Calculated properties

gaseous TeMe2, name: dimethyltellurium by B2GP-PLYP-D3(BJ)//ωB97X-D3(BJ) (remark: not checked against measurements) => vertical IP 7.77 eV, adiabatic ionization potential 7.74 eV
gaseous Re(O)Me, name: methyloxorhenium by r2SCAN-D4//ωB97X-D3(BJ) => vertical IP 8.22 eV
gaseous AsH2Ph, name: phenylarsine by PBE0-D3(BJ)//ωB97X-D3(BJ) (remark: not checked against measurements) => vertical IP 9.07 eV, adiabatic ionization potential 8.30 eV
gaseous TaHCl4, name: tetrachlorohydridotantalum by CCSD(T)//ωB97X-D3(BJ) (remark: not checked against measurements) => vertical IP 10.81 eV, adiabatic ionization potential 9.62 eV, electron affinity at the fixed neutral geometry 1.76 eV, electron affinity E(optimized neutral) − E(optimized anion) 2.18 eV, E(neutral) − E(anion) at the anion's equilibrium geometry 2.59 eV
gaseous Ta(NtBu)(OH), name: (tert-butylimido)(hydroxo)tantalum by B2GP-PLYP-D3(BJ)//ωB97X-D3(BJ) (remark: not checked against measurements) => vertical IP 6.55 eV, adiabatic ionization potential 6.44 eV, electron affinity E(optimized neutral) − E(optimized anion) 0.92 eV, E(neutral) − E(anion) at the anion's equilibrium geometry 1.37 eV
gaseous VO(NH2)3, name: triamidooxovanadium by r2SCAN-D4//ωB97X-D3(BJ) (remark: not checked against measurements) => vertical IP 8.50 eV, adiabatic ionization potential 8.23 eV, electron affinity at the fixed neutral geometry -0.07 eV, electron affinity E(optimized neutral) − E(optimized anion) 0.69 eV, E(neutral) − E(anion) at the anion's equilibrium geometry 1.41 eV
gaseous InBr, name: indium monobromide by r2SCAN-D4//ωB97X-D3(BJ) (remark: not checked against measurements) => vertical IP 9.18 eV, adiabatic ionization potential 9.16 eV, electron affinity at the fixed neutral geometry 0.53 eV, electron affinity E(optimized neutral) − E(optimized anion) 0.65 eV, E(neutral) − E(anion) at the anion's equilibrium geometry 0.70 eV
gaseous ScS, name: scandium monosulfide by r2SCAN-D4//ωB97X-D3(BJ) (remark: not checked against measurements) => vertical IP 6.51 eV, adiabatic ionization potential 6.52 eV, electron affinity at the fixed neutral geometry 1.27 eV, electron affinity E(optimized neutral) − E(optimized anion) 1.32 eV, E(neutral) − E(anion) at the anion's equilibrium geometry 1.33 eV